Computed values

Within r²SCAN+U, BaBr6KPu [#102] is found to have a mean Bader basin volume (K) of 22.4 Å³, a mean Bader basin volume (Ba) of 29.4 Å³, a mean Bader basin volume (Pu) of 21.8 Å³ and a mean Bader basin volume (Br) of 45.7 Å³.